Computed values

With transition-state theory on ωB97M-V//r²SCAN+rVV10, we obtain for the reaction Ge2H6 → Ge2H5* + H* (with the H going to the surface's O) on a-HfO2 with an OH site density of 6.7 sites/nm² (1.19 nm² supercell, gas pressure 10 Pa) (remark: r2SCAN+rVV10 missed its lab check on sticking probabilities; one patch of a glass that a learned potential made; other bonds change too; the product can fall back, so it assumes a further step that takes 1 s; with estimated vibrations) a common logarithm of the net per-site reaction rate in s⁻¹ at 150 °C, competition from other reactions ignored of -10.4, a common logarithm of the net per-site reaction rate in s⁻¹ at 250 °C, competition from other reactions ignored of -10.9, a common logarithm of the net per-site reaction rate in s⁻¹ at 350 °C, competition from other reactions ignored of -11.3 and a common logarithm of the net per-site reaction rate in s⁻¹ at 450 °C, competition from other reactions ignored of -11.5.